DFT results

| formula | symmetry | case | method | electron affinity χ [eV] |
|---|---|---|---|---|
| GaB3N3P | P3m1 | (11-20) surface, 4.3 Å film | r2SCAN meta-GGA | 4.4 |